First-principles data

[r²SCAN] Ta14VW (space group Cmmm): DOS at the Fermi level = 1.05 per eV per atom
[r²SCAN] MgRhGe (space group #62): DOS at the Fermi level = 0.38 per eV per atom
[r²SCAN] Ba₃Ag₉Al₂ (space group #71): DOS at the Fermi level = 0.48 per eV per atom
[r²SCAN] MnRh₁₂Ir₃ (space group #123): DOS at the Fermi level = 1.07 per eV per atom
[r²SCAN] ScZr₅Ga₃ (space group #193): DOS at the Fermi level = 0.77 per eV per atom
[r²SCAN] AuZnGa₄ (space group #16): DOS at the Fermi level = 0.31 per eV per atom
[r²SCAN] Ba₂AgIn₄Sn₃ (space group #115): DOS at the Fermi level = 0.37 per eV per atom
[r²SCAN] Sc₅S₂ (space group #15): DOS at the Fermi level = 0.83 per eV per atom
[r²SCAN] TaNb₄W₃ (space group #53): DOS at the Fermi level = 0.91 per eV per atom
[r2SCAN+rVV10] Ba₂GeSbAs (space group #11): DOS at the Fermi level = 0.11 per eV per atom
[r²SCAN] Co₇Ir₃ (space group #12): DOS at the Fermi level = 0.82 per eV per atom
[r²SCAN] V₄Cr₃Ru₂ (space group #164): DOS at the Fermi level = 0.34 per eV per atom
[r²SCAN] Sc₃Pd₂Zn₄ (space group #12): DOS at the Fermi level = 0.62 per eV per atom
[r²SCAN] Y₄Ni₃Ge₈ (space group #25): DOS at the Fermi level = 0.37 per eV per atom
[r²SCAN] V₂Os₃Si₂ (space group #160): DOS at the Fermi level = 0.046 per eV per atom
[r²SCAN] Sc₂IrAl₃ (space group #194): DOS at the Fermi level = 0.25 per eV per atom
[r²SCAN] Ag₂Au₃Zn₈ (space group #12): DOS at the Fermi level = 0.23 per eV per atom
[r²SCAN] NbAu₂ (space group #191): DOS at the Fermi level = 0.27 per eV per atom
[r²SCAN] LaRhIrP₂ (space group #129): DOS at the Fermi level = 0.49 per eV per atom
[r2SCAN+rVV10] Bi4As3S (space group Pm): DOS at the Fermi level = 0.37 per eV per atom
[r²SCAN] Pd₁₂CuBi₃ (space group #123): DOS at the Fermi level = 0.43 per eV per atom
[r²SCAN] HfIrPdIn (space group #216): DOS at the Fermi level = 0.56 per eV per atom
[r2SCAN+rVV10] RbAgSnTe₃ (space group #11): DOS at the Fermi level = 0.093 per eV per atom
[r²SCAN] CaZn₃In (space group #67): DOS at the Fermi level = 0.37 per eV per atom
[r²SCAN] ZrMoCr (space group #74): DOS at the Fermi level = 0.55 per eV per atom
[r²SCAN] CaIrSb₂ (space group #129): DOS at the Fermi level = 0.38 per eV per atom
[r²SCAN] La₃Mn₂Ga₉ (space group #71): DOS at the Fermi level = 0.28 per eV per atom
[r²SCAN] CaPd5P (space group P4/mmm): DOS at the Fermi level = 0.22 per eV per atom
[r2SCAN+rVV10] Ag₂AuAsTe₄ (space group #10): DOS at the Fermi level = 0.24 per eV per atom
[r²SCAN] Zr₃Cr₂Mn₇ (space group #166): DOS at the Fermi level = 0.73 per eV per atom
[r²SCAN] ScCoGe₂ (space group #55): DOS at the Fermi level = 0.37 per eV per atom
[r²SCAN] YNiRh₂Si₂ (space group #74): DOS at the Fermi level = 0.33 per eV per atom